Crystal  Symmetry  Case  Method  Remark  Result
MoV₄  #166  -  PBEsol  -  lowest q = 0 optical phonon frequency ν_opt (minus sign if imaginary) 213.4 1/cm
Cl₅Rb₂Tl  #107  -  TM  -  cell volume per atom 33 Å³ per atom
BiInSb2Te6  C2  C2 order with 54% unlike pairs  HSE06  doubtful: it includes the strain energy of another functional's geometry  total energy with respect to the Imm2 configuration with 67% unlike-atom pairs -0.471 meV atom⁻¹
BaPb₃  #166  -  optB88-vdW  -  DOS within ~0.4 eV of E_F 0.527 states/eV per atom